DFT results

When Au4Pd [No. 87] (element: Au) is calculated with PBEsol, harmonic, the 1D u_rms (Au, 298 K, PBEsol) is 0.083 Å.